Simulation summary

Calculations on rhombohedral In2Ga5P5Sb2 [No. 160] with PBEsol yield a formation energy per atom of -0.21 eV atom⁻¹. With r²SCAN, we obtain for tetragonal SrMg2Hg2 [No. 139] ((100) biaxial strain, ε = +2.4%) a mean atomic volume of 26.2 Å^3/atom.